phosphorus substituted on an Si site at the coincidence interface of Pnma NiSi(010) with bilayer graphene, 1 solute per 1.13 nm², 4:21 surface-cell coincidence, twist 12.6°, graphene strain 2.4% and 1% by r²SCAN+rVV10 (remark: not checked against measurements; an idealized interface, with no sites tried inside the graphene) -> free-surface segregation energy from a substitutional site in bulk NiSi (negative if bound) (solute on the NiSi fracture surface) -0.71 eV